Calculated properties

According to DFT (r2SCAN), Fe12Co3Ni (Pm-3m) has a Fe3Co–Fe3Ni mixing energy (Fm-3m endmembers as reference) of -6.758 meV/atom, a VRH Poisson's ratio of 0.278, a polycrystalline longitudinal sound velocity of 6.231 km/s, a polycrystalline transverse sound velocity of 3.453 km/s and an elastic-constant Debye temperature TD of 507.8 K.